Q: What does DFT-HSE06 give for orthorhombic Y<sub>2</sub>MnFe<sub>3</sub>Al<sub>4</sub>C<sub>2</sub> (space group Fmmm, #69)?
A: The mean atomic volume is 13.5 Å³ per atom.

Q: What does DFT-PBEsol give for hexagonal CaYPd<sub>4</sub>In<sub>2</sub> (space group P-6m2, #187)?
A: The ΔE<sub>f</sub> is -0.75 eV/atom.

Q: What does DFT-PBEsol give for monoclinic In<sub>4</sub>NP<sub>2</sub>As (space group Pm, #6)?
A: The mean atomic volume is 23.1 Å³ per atom.

Q: What does EAM (force field) give for TiNi2Al (space group Fm-3m) (remark: without LO-TO splitting)?
A: The highest optical phonon frequency at Γ is 261 cm⁻¹.

Task: estimate the DFT-PBEsol result for monoclinic HfTaPt<sub>10</sub> (space group C2/m, #12) (remark: without LO-TO splitting).
Answer: highest optical phonon frequency at Γ 187 cm⁻¹

Task: estimate the rVV10 result for trigonal Hf<sub>2</sub>ZrSnSe<sub>8</sub> (space group P3m1, #156) (+1.2% shear strain between [11-20] and [0001]) (remark: without LO-TO splitting).
Answer: highest optical phonon frequency at Γ 245 cm⁻¹

Q: What does DFT-r2SCAN give for tetragonal ordered HgS<sub>0.75</sub>Te<sub>0.25</sub> (space group P-4m2, #115) (remark: without LO-TO splitting)?
A: The highest optical phonon frequency at Γ is 251 cm⁻¹.

Task: estimate the SevenNet-0 (machine-learned potential) result for Pb5Se4Te (space group R-3m) (-1% biaxial strain in the (0001) plane).
Answer: mean atomic volume 30.9 Å³ per atom